DFT results

Calculations on the reaction [C4H12NSi]* + Ru(chd)(CO)3 → [C4H12NSi]Ru(chd)(CO)2* + CO (Ru(chd)(CO)3 = tricarbonyl(1,3-cyclohexadiene)ruthenium) at a full inhibitor layer of bis(dimethylamino)dimethylsilane (bound by SiMe2(NMe2)2 + H* → SiC4H12N* + C2H7N; 2.1 per nm²), less one molecule per cell, on OH-terminated amorphous SiO2 (4.1 OH nm⁻²) (1.45 nm² slab cell, gas phase at 10 Pa) with transition-state theory on r2SCAN+rVV10 (remark: not checked against measurements; an unconfirmed saddle; one patch of a glass that a learned potential made; the reference layer relaxed to a lower form; the slab has a lower form; with estimated vibrations) yield a log10 of the prefactor of the reaction from the adsorbed state in s⁻¹ at 250 °C of 14.5 and a log10 of the forward rate constant from the adsorbed state (s⁻¹) at 250 °C of -4.9.
Calculations on the reaction SiMe3(OMe) → SiMe3* + OMe* (SiMe3(OMe) = methoxytrimethylsilane) on clean Ru(0001) (1.01 nm² slab cell, gas phase at 10 Pa) with transition-state theory on r2SCAN+rVV10 (remark: this method missed its lab check on sticking probabilities; from a constrained structure, not a true saddle; with estimated vibrations) yield a log10 of the prefactor of the reaction from the adsorbed state in s⁻¹ at 250 °C of 12.5 and a log10 of the forward rate constant from the adsorbed state (s⁻¹) at 250 °C of 5.8.
Calculations on the reaction [C2H6N]* + Hf(OiPr)4 → OiPr* + [C2H6N]Hf(OiPr)3 (Hf(OiPr)4 = tetraisopropoxohafnium) at a full inhibitor layer of bis(dimethylamino)dimethylsilane (bound by SiMe2(NMe2)2 → SiC4H12N* + C2H6N*; 1.3 per nm²) on clean W(110) (1.48 nm² slab cell, gas phase at 10 Pa) with transition-state theory on r2SCAN+rVV10 (remark: not checked against measurements; from a constrained structure, not a true saddle; with estimated vibrations) yield a log10 of the prefactor of the reaction from the adsorbed state in s⁻¹ at 250 °C of 10.3 and a log10 of the forward rate constant from the adsorbed state (s⁻¹) at 250 °C of -7.4.